compound & space group & theory & calculated minimum direct band gap [eV] \\
\hline
Pb3S2Se & Immm & HSE06 hybrid DFT & 0.652 \\